Simulation summary

Formula, Space group, Functional, Modulus of rigidity (G) [GPa], Young's modulus [GPa]
Bi2Ir, P31m, r2SCAN, 24, 61